Calculations on rhombohedral As$_2$In$_5$N$_2$P (R3m) with HSE yield a ΔE$_f$ of 0.05 eV per atom.
Calculations on LiGePSe (R3m) with PET-OMat-S (machine-learned potential) yield a ΔE$_f$ of -0.46 eV per atom.
With r²SCAN, we obtain for orthorhombic Al$_4$NiPt$_2$Rh (Cmmm) a ΔE$_f$ of -0.94 eV per atom.
Experiment gives GaSb (F-43m) a formation enthalpy of -41.8 kJ/mol (298 K). With GGA-PBEsol, we obtain for tetragonal GaSb (P4$_2$/mnm) a ΔE$_f$ of -0.04 eV per atom.
Calculations on tetragonal AlBaGa$_2$Hg (I$\bar{4}$m2) with DFT-LDA yield a ΔE$_f$ of -0.45 eV per atom.
Calculations on rhombohedral AlBa$_2$Cu (R3m) with PET-OMat-S (machine-learned potential) yield a ΔE$_f$ of -0.09 eV per atom.
Calculations on orthorhombic CdCu$_3$Rh$_2$ (Cmmm) with r2SCAN+D3(BJ) yield a ΔE$_f$ of 0.05 eV per atom.
Calculations on orthorhombic CNTi$_2$ (Cmc2$_1$) with OFR2 yield a ΔE$_f$ of -0.98 eV per atom.
With SCAN, we obtain for InVSe2 (P-6m2) (remark: doubtful: it includes the strain energy of another functional's geometry) a ΔE$_f$ of -0.63 eV per atom.
With DFT-LDA, we obtain for MgTi2Pd3 (P4/mmm) (remark: doubtful: it includes the strain energy of another functional's geometry) a ΔE$_f$ of -0.60 eV per atom.
In the lab, AsInO4 (phase not stated) shows a formation enthalpy of -233.8 kcal/mol (298 K). With HSE, we obtain for tetragonal AsInO$_4$ (I4$_1$/amd) a ΔE$_f$ of -1.44 eV per atom.
With r2SCAN+SOC, we obtain for monoclinic As$_4$CaLa$_2$Pd$_4$Sr (C2/m) (remark: doubtful: it includes the strain energy of another functional's geometry) a ΔE$_f$ of -1.25 eV per atom.